anatase (titanium dioxide), Cl diffusing interstitially, path: the lowest for long-range travel within one plane, charge -1 by HSE (remark: a rival form or path lies close; not checked against measurements) -> ΔP_min, lowest principal value of the transition-state elastic dipole tensor less the orientational average of the ground-state one (P > 0 for expansion) -11.3 eV, ΔP2 (ΔP1 ≤ ΔP2 ≤ ΔP3), principal values of the saddle-point elastic dipole minus the orientation-averaged ground-state dipole, positive = expansive -5.3 eV, ΔP_max, largest principal elastic dipole of the transition state after subtracting the orientation-averaged ground-state dipole (positive for dilatation of the crystal) 3.6 eV
AlN (P63mc), wurtzite structure, in compression along [0001], other stresses relaxed by r²SCAN -> transverse strain perpendicular to the loading direction and to [2-1-10] at 9% compressive strain 2.5 %, transverse strain perpendicular to the loading direction and to [2-1-10] at 9.5% compressive strain 2.7 %, transverse strain perpendicular to the loading direction and to [2-1-10] at 10% compressive strain 2.9 %
Si dangling bond (backed by three O) with added Cl near the interface of nitrided SiO2 on Si(001), in the amorphous SiO2, 5.9 Å away from interface 1 by HSE (remark: one site in one model) -> net spin magnetic moment in charge state 0 0.00 μ_B, nearest-neighbour distance of the Cl atom (Cl–Si), q = 0 2.003 angstrom, IAO charge of the Cl atom, charge state 0 -0.28 e
V(NEtMe)4 adsorbed on bare Cu(111), coverage 0.67 per nm², intact by r2SCAN+rVV10 (remark: this method missed its lab check) -> binding energy to the surface (negative if bound) -1.30 eV
molybdenum phosphide (P-6m2, #187), suspended (0001)-oriented film, 1.75 nm in thickness,, 11-atomic-layer slab, Mo termination on both surfaces, ordered N overlayer adsorbed on the upper one at a coverage of 5.5 atoms/nm², 300 K, current ∥ [1-100] by RPBE on rescaled r2SCAN geometries (remark: not checked against measurements) -> width-normalized ballistic conductance at ΔEF = -0.2 eV 11.9 G₀/nm, width-normalized ballistic conductance at ΔEF = -0.1 eV 11.1 G₀/nm, width-normalized ballistic conductance at ΔEF = +0.1 eV 10.4 G₀/nm, width-normalized ballistic conductance at ΔEF = +0.2 eV 10.1 G₀/nm
the reaction CCCHCHCC* → CCHCHCC* + C* on Mo(110) by optB88-vdW//rev-vdW-DF2 (remark: not checked against measurements) -> ΔE_rxn (species adsorbed separately) -0.08 eV
gas-phase dissociation HfF2(NMe2)2⁻ → HfF(NMe2)2⁻ + F by ωB97M-V//ωB97X-D3(BJ) (remark: not checked against measurements; the ion is at best metastable; a dipole-bound anion wouldn't show in this basis) -> 0 K dissociation energy 6.46 eV
polar orthorhombic (Pca21) Hf0.5Zr0.5O2 with Si on 6.25% of the cation sites, clamped to the polar phase's (111) plane at 0% biaxial strain, in its own lowest orientation, one quasi-random Hf15Zr15Si2O64 cell by r2SCAN+rVV10 (remark: not checked against measurements) -> total energy difference with respect to the Pca2_1 ferroelectric film 0.0 meV per formula unit
HZO (P-1, #2), W on the Hf site (W_Hf), alloy with ordered site occupancies by HSE (remark: spin-orbit coupling matters here, and is left out; less sure for a partly filled d or f shell; the host's gap may be too narrow) -> (+1/+2) charge transition level above the VBM 2.90 eV, (+1/+2) charge transition level below the CBM 2.55 eV, (0/+1) charge transition level above the VBM 3.51 eV, donor ionization energy (0/+1) 1.94 eV, acceptor ionization energy (-1/0) 5.15 eV, (-1/0) charge transition level below the CBM 0.30 eV
gaseous SnCl3(dmae)⁺, doublet, rearranged, cation of: trichloro(2-dimethylaminoethoxo)tin by ωB97X-D3(BJ) -> ZPE 4.024 eV
clean Pt(111) compared with amorphous SiO2 with an OH density of 4.1 nm⁻², initial uptake of bis(cyclopentadienyl)dimethylhafnium with no inhibitor, under 10 Pa of precursor by transition-state theory on optB88-vdW//r2SCAN+rVV10 (no better than guessing on published processes) (remark: r2SCAN+rVV10 missed its lab check on sticking probabilities; first steps on ideal surfaces, not a film's selectivity; one patch of a glass that a learned potential made; the slab has a lower form; this approach missed its lab check on selectivity; uptake on Pt(111) may be too high) -> log10 of the Pt(111)/SiO2 uptake rate ratio at 150 °C 0.0, log10 of the Pt(111)/SiO2 uptake rate ratio at 250 °C 0.0, log10 of the Pt(111)/SiO2 uptake rate ratio at 350 °C 0.0
the gas-phase dissociative ionization e⁻ + TiCl(NMe2)2 → TiCl(NMe2) + NMe2⁺ + 2 e⁻ by B2GP-PLYP-D3(BJ)//ωB97X-D3(BJ) (remark: not checked against measurements; a ground state's spin is unsure; the ion is taken intact, though it has a lower isomer) -> thermodynamic threshold (T = 0 K) 12.44 eV
gaseous IF5, name: iodine pentafluoride by binary-encounter-Bethe (BEB) theory on Hartree-Fock orbitals with an ωB97M-V threshold (remark: not checked against measurements) -> total electron ionization cross section at 200 eV 7.27 Å², total electron ionization cross section at 500 eV 4.89 Å², total electron ionization cross section at 1000 eV 3.14 Å²
W (Im-3m), Br trapped at a vacancy, Br next to 14 W by r2SCAN+rVV10 on rescaled r2SCAN geometries (remark: not checked against measurements; the small cell strains the interstitial, raising its energy) -> ZPE-uncorrected E_bind(Br_i–vacancy) with attraction taken as positive 10.34 eV, vacancy trap binding energy for the bromine interstitial (attraction positive, r2SCAN ZPVE included) 10.39 eV
unsupported 6-cation-layer (001) slab cleaved from ferroelectric o-HfO2 (Pca21), polar axis ∥ c, HF coverage of 2 per 26 Å² cell on each face, face signs from as-cut P by one-shot HSE06 on r2SCAN+rVV10 orbitals and geometries (remark: not checked against measurements; the film left that phase as it relaxed, and what it became depends on the search) -> surface excess energy per unit area relative to the parent crystal and gaseous HF at 0 K, averaged over both sides -1.049 J/m2, relative energy (references: bulk monoclinic P21/c and free HF, 0 K) -214.2 meV per cation
amorphous InGaZnO4 with a low mass density of 4.75 g cm⁻³, O atom (neighbours Ga at 1.82 Å (which has 4 O), In at 2.08 Å (5 O), In at 2.18 Å (5 O)), quenched structure 1, no defects by r2SCAN ΔSCF (remark: not checked against measurements; a learned potential made the glass) -> O 1s core-level binding energy shift relative to the O average in the defect-free film 0.17 eV
reaction Ru(chd)(CO)3* → Ru(cyclo[CH2CHCHCHCHCH])(CO)3* + H* on Ru(0001) precovered with 7.5 CO per nm², 1.59 nm² cell, chd: 1,3-cyclohexadiene by harmonic transition-state theory on rev-vdW-DF2 (remark: this method missed its lab check on clean surfaces' barriers; the barrier may be too high, as the path starts above the reactants' lowest state) -> log10 k_fwd (s⁻¹) at 200 °C -0.9, log10 k_fwd (s⁻¹) at 300 °C 1.7, log10 k_fwd (s⁻¹) at 400 °C 3.6, log10 of the reverse rate coefficient in s⁻¹ per surface site at 300 °C, for unit coverages of the reacting species 2.3, log10 of the reactive sticking coefficient at 300 °C, neglecting site blocking by the layer 0.0
amorphous InGaZnO_x (In/Ga/Zn molar ratio 2/1/1), In atom (bonded to 6 O; 3.62 Å from the defect) at an O vacancy holding one H (charge -1; as H on metal; the missing O was bonded to 2 In and 2 Zn; nearest metals Zn at 1.5 Å, In at 2.1 Å, In at 2.2 Å, Zn at 2.4 Å and In at 3.4 Å) by LAK on r2SCAN geometries (remark: such values missed their lab check, which had only other elements; a learned potential made the glass; it may ionize in a larger cell; metals trap two of the electrons, and in HSE06 such forms are almost never as stable as charge +1) -> nuclear quadrupole interaction constant C_Q(¹¹⁵In) 209 MHz
gaseous SnMe2(OMe)2, name: dimethoxodimethyltin by PBE0-D3(BJ)//ωB97X-D3(BJ) (remark: not checked against measurements) -> vertical ionisation energy (VIE) 9.10 eV, adiabatic ionization energy 8.54 eV, adiabatic electron affinity 0.21 eV, vertical photodetachment energy of the anion 1.88 eV
cubic yttria (Ia-3, #206), W on the Y site (W_Y), 8a site, CN = 6 (O), d_avg = 2.28 Å by r2SCAN with HSE06 band edges (remark: spin-orbit coupling matters here, and is left out; less sure for a partly filled d or f shell; the host's gap may be too narrow) -> (+2/+3) charge transition level above the VBM 2.73 eV, (+2/+3) charge transition level below the CBM 2.92 eV, (+1/+2) charge transition level above the VBM 3.54 eV, (+1/+2) charge transition level below the CBM 2.11 eV, (0/+1) charge transition level above the VBM 4.04 eV, donor ionization energy (0/+1) 1.62 eV
reaction Hacac* → acac* + H* on Si-terminated MnP-type RhSi(011) (axes b < a < c), Hacac: acetylacetone (enol), acac: acetylacetonate by harmonic transition-state theory on rev-vdW-DF2 (remark: this method missed its lab check on barriers; the barrier may be too low, as DFT didn't follow the whole path) -> log10 k_fwd (s⁻¹) at 200 °C 9.7, log10 k_fwd (s⁻¹) at 300 °C 10.2, log10 k_fwd (s⁻¹) at 400 °C 10.5, log10 of the reverse rate coefficient in s⁻¹ per surface site at 300 °C, for unit coverages of the reacting species 6.1, common logarithm of the reaction probability per molecule striking the surface from the gas at 300 °C 0.0
rutile TiO2 with 1 Ti replaced by Al and 1 O by F in a supercell of 8 formula units, (101) epilayer commensurately strained on RuO2, most stable atomic arrangement identified, sp. gr. P1, crystallographic axes of ideal rutile by GGA-PBEsol (remark: the same calculation in r2SCAN+rVV10 missed its lab check; for one orientation of the dopants; r2SCAN+rVV10 missed a lab check of how strain shifts anatase's soft mode; undoped rutile TiO2 comes out much too soft) -> frequency of the soft mode polarized along a 96 cm⁻¹, b-axis soft-mode frequency 109 cm⁻¹, ω_soft (E ∥ c) 109 cm⁻¹, fractional soft-mode contribution to ε_ion along a 0.15, fraction of the b-axis ionic permittivity due to the soft mode 0.16, fractional soft-mode contribution to ε_ion along c 0.29
CHOH* → HCO* + H* on Co/Si-terminated CoSi2(110) by r2SCAN+rVV10//rev-vdW-DF2 (remark: not checked against measurements) -> ΔE_rxn (species adsorbed separately) -0.45 eV
a-In-Zn-O (cation ratio In:Zn = 1:3), Zn atom (bonded to 5 O at 2.01 to 2.20 Å), quenched structure 3, no defects by LAK on r2SCAN geometries (remark: such values missed their lab check; a learned potential made the glass) -> C_Q(⁶⁷Zn) 12.7 MHz